Simulation summary

Task: estimate the r2SCAN result for interstitial H near the Si(001)/Al₂O₃ interface (d = 0.8 Å into a-Al₂O₃ from the lower Si(001) interface (#2), bound to 1 O (q = +1) and to 1 Si (q = -1)) (remark: one site in one model; the defect moves or rebonds away from this site; its depth differs with its charge; the same calculation in HSE06 missed its lab check).
Answer: effective correlation energy U (charge 0) -1.95 eV

Q: What does r2SCAN give for an extra Hf atom in amorphous W2C (relaxed from the largest voids, mean over sites) (remark: this method missed its lab check; a learned potential made the glass; an estimate, as the glass settled further at some sites; the glass settled further at some sites; other atoms move most in some hops; single hops understate the barrier to diffusion)?
A: The solution energy at the easiest hop's saddle (against bulk Hf) is 3.38 eV.